* one Re atom on suspended single-layer 1H-NbS₂ with two vertically aligned S vacancies, one per face: rev-vdW-DF2 (remark: the same calculation in r2SCAN+rVV10 missed its lab check) binding strength at the deepest site, measured from the isolated atom (positive if bound) 6.77 eV, energy of the transition state for crossing the sheet, with the free atom as zero -4.73 eV, energy at the most stable site relative to bulk Re 1.31 eV, energy relative to bulk Re at the transition state for passing through 3.35 eV, energy of the most strongly bound site measured from the adatom state on the pristine sheet -0.06 eV, transition-state energy for passing through the sheet, relative to an adatom on the pristine sheet 1.98 eV
* trinickel silicide (Ni₃Si) (space group Pm3̄m), gallium impurity atoms dissolved, chemical-potential range limited by precipitation of the pure elements or by vacancies forming spontaneously, without other compounds as competing phases: DFT (r2SCAN) (remark: not checked against measurements) Ni-rich equilibrium activation enthalpy of interstitial diffusion, with its most stable site as the zero of energy 5.65 eV, Si-rich equilibrium activation enthalpy of interstitial diffusion, with its most stable site as the zero of energy 4.93 eV
* GaN(0001) surface precovered with 3/4 ML NH₂ and 1/4 ML NH₃ atop Ga, with 1.9 HF per nm² then adsorbed, A = 1.05 nm² per surface cell: HSE06//r2SCAN+rVV10 (remark: the polar slab has an unscreened field) change in the vacuum level from the unmodified surface, with potentials aligned deep in the slab -0.25 eV
* reaction Ir(MeCp)(chd)* + H* → Ir(chd)* + MeCpH* on Ir(211) precovered with 5.5 H per nm², 1.82 nm² cell, MeCpH: 1-methylcyclopentadiene, chd: 1,3-cyclohexadiene: rev-vdW-DF2 (remark: this method missed its lab check on clean surfaces' barriers; an adsorbate's ring lies on the surface, and has nearly left its metal; the barrier may be too low, as DFT didn't follow the whole path; a lower path may have been missed) ΔE‡ from the separately adsorbed reactants 0.64 eV
* an extra Ir atom in hydrogenated amorphous silicon carbonitride (SiCN:H) with 21% H, charge -1, mean over cells' lowest sites: DFT (r2SCAN) (remark: the glass is a bond-switching model; the guest binds to a flaw of the glass in some cells) Q_B(Ir) -1.42 e, N↑ − N↓ 0.0 μ_B
* a-InGaZnO (In:Ga:Zn = 1:1:2), O atom (bonded to 1 In and 3 Zn; 3.27 Å from the defect) at interstitial H (charge +1; as a hydroxyl; nearest metals Zn at 2.4 Å, Zn at 2.6 Å, Zn at 2.8 Å, Ga at 2.9 Å and In at 3.0 Å): DFT (r2SCAN) (remark: not checked against measurements; a learned potential made the glass; includes a lasting rearrangement of the glass; without the cell's charged background, about 0.2 eV higher per unit of positive charge; with the core hole its sign may differ) O 1s binding energy shift in the initial-state approximation, relative to the O mean in the pristine film 0.19 eV, ΔE_B(O 1s, initial state) with respect to the same site in the defect-free cell 0.33 eV
* monolayer boron phosphide on a polar monolayer of α-In2Se3-type Ga2S3, 2×2 on √3×√3 cells, rotated by 30°, the polar layer strained to fit, the polar layer's dipole away from boron phosphide, which lies on its sixfold side: r2SCAN+rVV10 (remark: not checked against measurements) valence band edge of boron phosphide relative to the vacuum below the polar layer -4.037 eV
* a-In-Zn-O (cation ratio In:Zn = 2:1), O atom (bonded to 3 In; to 4 In without the defect; 2.47 Å from the defect) at an O vacancy holding two H (charge +2; as one H on metal and a hydroxyl; the missing O was bonded to 4 In; nearest metals In at 2.1 Å, In at 2.3 Å, In at 2.3 Å, In at 2.7 Å and Zn at 3.7 Å): DFT (r2SCAN) (remark: such values missed their lab check; a learned potential made the glass) ¹⁷O NMR quadrupolar coupling parameter C_Q 5.13 MHz, asymmetry parameter of the nuclear quadrupole interaction 0.48
* bimolecular oxidative-addition reaction between CuI(g) and CH₄(g) producing CuH(CH₃)I(g): ωB97X-D3(BJ) Hirshfeld partial charge on the Cu atom of the first reactant 0.36 e, C–H bond length (reacting bond, second reactant) 1.10 angstrom, Mayer bond order of the reacting C-H bond in the second reactant 1.00, charge on the carbon centre in the second reactant by Hirshfeld partitioning -0.17 e
* a-InGaZnO (In:Ga:Zn = 1:2:1), O atom (bonded to 1 In, 1 Ga and 2 Zn at 1.86 to 2.34 Å), defect-free, melt-quenched sample 6: r2SCAN with semicore states (remark: such values missed their lab check; a learned potential made the glass) ¹⁷O NMR quadrupolar coupling parameter C_Q 2.31 MHz
* CH₃-functionalized amorphous SiO₂ (4.1 Si-CH₃ per nm²), recoil ejection of Si from the surface, single trajectory, Si bonded to 4 O atoms of the slab and 5.60 Å lower than the highest atom, given 28.22 eV of kinetic energy along the outward normal, 1.45 nm² supercell, T = 0 K: r2SCAN molecular dynamics (remark: a learned potential made the glass) normal translational energy E_n of Si at time 38.49 fs 4.58 eV, normal translational energy E_n of Si at time 47.49 fs 3.30 eV, normal translational energy E_n of Si at time 57.99 fs 2.42 eV, normal translational energy E_n of Si at time 71.49 fs 1.85 eV, normal translational energy E_n of Si at time 86.49 fs 1.56 eV, normal translational energy E_n of Si at time 101.49 fs 1.38 eV
* hydroxylated monoclinic ZrO2(001), with 7.5 bridging OH per nm², etch step *Zr + *OH + HF(g) + H2O(g) → *Zr-F + H2O(g) + H2O(g) (HF turning OH into H2O, with H2O as the proton's relay), 1.07 nm² cell: transition-state theory on HSE06-D3(BJ)//r2SCAN+rVV10 (remark: not checked against measurements; the barrier may be largely the molecule's release from another site; the products lie above the transition state) log10 of the rate constant in s⁻¹ for reaction from the adsorbed state at 25 °C 4.2, log10 of the rate constant in s⁻¹ for reaction from the adsorbed state at 250 °C 8.1, log10 of the rate constant in s⁻¹ for reaction from the adsorbed state at 600 °C 10.1
* Ge(111) capped by a monolayer of H, one on each topmost Ge, etch step (*Ge)3GeBr + Br(g) → (*Ge)2GeBr2 + *Ge• (Br• breaking the Ge-Ge back bond), A = 1.25 nm² per surface cell: r2SCAN+rVV10 (remark: this method missed its lab check on barriers; a barrierless path may exist; its electronic state is in doubt; semilocal DFT tends to lower or remove radicals' barriers; the products lie above the transition state; the saddle covers only part of the step; the saddle may be that of another motion; without the halogen atom's spin-orbit coupling) TS energy relative to separated reactants -0.82 eV
* Mg adatom on clean wz-ZnO(101̄0), single-adatom limit, without surface reaction: r2SCAN+rVV10 (remark: this method missed its lab check; rests on an intact structure that is metastable against reacting with the surface) −E_ads, relative to the free atom (positive for stable adsorption) 2.04 eV
* interstitial Au in amorphous Al₂O₃, q = +1 e, Fermi level in mid-gap, arithmetic mean over the global-minimum sites of the cells: PBEsol on r2SCAN geometries (remark: not checked against measurements; a learned potential made the glass) solution energy with bulk gold as the reference state 2.41 eV, solution energy with a gas-phase Au atom as reference -1.32 eV
* InMe3 adsorbed on bare Ru(10-10), coverage 1.09 per nm², reacted: split into InCH3 (on Ru) and 2 × CH3 (on Ru), 2 In-C bonds opened: rev-vdW-DF2 d_min(In_ads-Ru_surf) 2.79 angstrom
* an extra Rh atom in amorphous SiOₓ with x = 1.75, mean over cells' lowest sites: HSE06 on r2SCAN geometries (remark: not checked against measurements; the glass is a bond-switching model) ε(+/0) − E_v 2.75 eV, ε(0/−) − E_v 3.27 eV
* gas-phase protonolysis Sc(N(CH₃)₂)3 + N₂H₄ → Sc(N(CH₃)₂)2(NH₂NH) + HN(CH₃)₂: PW6B95-D3(BJ)//ωB97X-D3(BJ) (remark: the same calculation in ωB97M-V missed its lab check on activation energies; the saddle lies below the separated products) singlet TS enthalpy relative to isolated reactants (T = 298 K) -70.1 kJ/mol
* monoclinic gallia, point defect Gd_Ga, 1 × 10²⁰ charge-neutral defects per cm³ on octahedral gallium sites, mean over crystal directions: PBEsol (partly with r2SCAN force constants) + T-matrix and Boltzmann transport (remark: the same calculation in r2SCAN missed its lab check) κ_L at 200 K 17.9 W m-1 K-1, κ_L at 400 K 9.44 W m-1 K-1, κ_L at 600 K 6.56 W m-1 K-1
* BP (F-43m) with 3.12% of the B atoms replaced by C (1.3×10²¹ cm⁻³), without spin-orbit coupling, periodic arrangement of neutral dopant atoms, undoped bulk r2SCAN cell dimensions: TASK on r2SCAN geometries (remark: the same calculation in HSE06 missed its lab check; the Fermi level is uncertain) Fermi level position above the VBM 1.653 eV
* Pd (space group Fm-3m), interstitial He, most stable site, He taken from He gas: PBEsol on rescaled r2SCAN geometries (remark: not checked against measurements; run without spin, though r2SCAN would give the crystal moments) solution energy without ZPE correction 3.83 eV, solution energy E_sol with r²SCAN ZPE 3.91 eV
* aqueous cleavage of the Sn-O bond of Sn(CH3)(OH)2-OSn(OH)2CH3 (a cluster model of a tin-oxo resist) by H2O2 (keeping its O-O bond), 3 additional explicit waters, etchant concentration 1 mol/L, via initial coordination of the entering group to the metal: PBE0-D3(BJ)/SMD//B3LYP-D4 (remark: this method missed its lab check; includes the metal's uptake of water; the metal may hold too few waters; forms with a further bridge, which can be much lower, were left out) Gibbs energy change ΔG for forming the prereaction complex from the separated reactants at 25 °C -9.9 kJ/mol, G(TS1) − G(separated reactants) for Sn–O formation at 25 °C 10.6 kJ/mol, free energy of intermediate 1 (bond not yet cleaved, new ligand other than water bound to the metal) at 25 °C with respect to the separated reactants 3.2 kJ/mol, G(TS2) − G(separated reactants) for H transfer at 25 °C 1.5 kJ/mol, ΔG of the second intermediate vs. separated reactants (bond intact, new ligand other than H2O on the metal, 25 °C) -0.3 kJ/mol, free energy of the third transition state (Sn-O bond breaking) with respect to the isolated reactants at 25 °C 9.1 kJ/mol
* reaction AlH3(N(CH3)3)* → AlH2(N(CH3)3)* + H* on Al/Ir-terminated IrAl(110) precovered with 2.9 PF3 per nm², lateral cell area: 1.02 nm²: r2SCAN+rVV10//rev-vdW-DF2 (remark: the same calculation in rev-vdW-DF2 missed its lab check on clean surfaces' barriers) E_TS relative to the gas-phase reactant -3.69 eV, change in transition-state energy from the clean surface, with both energies relative to the gas 0.37 eV
* the aqueous cleavage of the Si-N bond of Si(OH)3-NHSiH3 (a cluster model of silicon nitride) by HF2⁻, 1 further explicit water, etchant at 1 mol/L, associative path: PBE0-D3(BJ)/SMD//B3LYP-D4 (remark: this method missed its lab check; with so few waters the separated reactants lie too high, so the etchant seems too reactive) free energy of the product complex with respect to the isolated reactants at 25 °C -26.1 kJ/mol